Computed values

Formula & Space group & Method & Remark & Formation energy per atom [eV/atom] \\
\hline
LaCo$_2$Ga$_5$ & Immm & HSE & - & -0.34 \\
Ca4Tl4S4Br3Cl & R3m & r²SCAN+rVV10 & - & -1.78 \\
CuIn$_6$Sb$_2$ & P$\bar{6}$2m & MACE-MPA-0 (machine-learned potential) & - & 0.04 \\
Tl$_8$S$_2$TeSe & P$\bar{1}$ & PET-MAD-S 1.6 (machine-learned potential) & - & -0.44 \\
LaYCd$_6$ & P4/mmm & SevenNet-0 (machine-learned potential) & - & -0.31 \\
Ti$_4$RhPd & P4/mmm & GGA-PBEsol & - & -0.55 \\
ZrAuGa & F$\bar{4}$3m & GGA-PBEsol & - & -0.59 \\
ordered Ba$_{0.5}$Sr$_{0.5}$RhCoSn$_{2}$ & #74 & r²SCAN & - & -0.35 \\
Sc$_8$Pt$_4$Cu$_2$ZnCd & P2/m & optPBE-vdW & doubtful: it includes the strain energy of another functional's geometry & -0.82 \\
V$_5$Al & Cmmm & LDA & doubtful: it includes the strain energy of another functional's geometry & -0.09 \\
TaAlCo$_4$ & F$\bar{4}$3m & RPA@r²SCAN & - & -0.15 \\
SrAl$_4$O$_7$ (strontium dialuminate) & C2/c & LDA & doubtful: it includes the strain energy of another functional's geometry & -3.42 \\